{"compound": "(010) Pb4SSeTe2 surface", "space_group": "No. 12", "system": "8.8 Å thick", "method": "PET-OMAD-S (machine-learned potential)", "surface energy per unit area [J/m²]": 0.32}
{"compound": "6H-SiC", "space_group": "P63mc", "lab value": "a = 3.08, c = 15.07 Å (moissanite, 6 formula units per cell)", "method": "DFT-PBEsol", "a-axis length [angstrom]": 3.081, "c-axis length [angstrom]": 15.11}
{"compound": "AlGaH6", "space_group": "Imma", "system": "neutral H vacancy (next to 1 Al and 1 Ga), 32-atom cell, from the pure elements", "method": "DFT (LDA)", "defect formation energy [eV]": 0.97}
{"compound": "(010) ordered Sb2S1.5Te1.5 surface", "space_group": "No. 12", "system": "4.1 Å thick", "method": "DFT (LDA)", "valence band maximum below the vacuum level [eV]": 5.05}
{"compound": "(11-20) Bh CoPt surface", "system": "9.4 Å thick", "method": "DFT-PBEsol", "magnetic moment per atom [μB/atom]": 1.13}
{"compound": "CoNi5Cu2", "space_group": "No. 6", "method": "PET-OMat-S (machine-learned potential)", "volume [Å3/atom]": 11.0}
{"compound": "CsCrAsPTe7", "space_group": "No. 1", "method": "HSEsol", "remark": "doubtful: it includes the strain energy of another functional's geometry", "enthalpy of mixing ΔH_mix from the C2 end members CsCrP2Te7 and CsCrAs2Te7 [meV per atom]": 0.878}
{"compound": "Cr6Cu2CN", "space_group": "Fm-3m", "method": "DFT-PBEsol", "enthalpy of formation [eV per atom]": 0.03}
{"compound": "Na2Li2Ba3SrH12", "space_group": "No. 115", "method": "DFT-PBE", "volume [Å3/atom]": 13.7}
{"compound": "Mg6AsP2Br3", "space_group": "No. 155", "method": "PET-OMAD-S (machine-learned potential)", "bulk elastic modulus [GPa]": 44}
{"compound": "MnBi2Te4", "space_group": "No. 166", "system": "2D sheet, layer count 1", "method": "optB88-vdW", "valence band maximum below the vacuum level [eV]": 4.85}
{"compound": "Ge2BiSbTe5", "space_group": "No. 8", "method": "DFT-r2SCAN", "remark": "doubtful: it includes the strain energy of another functional's geometry", "enthalpy of formation [eV per atom]": -0.06}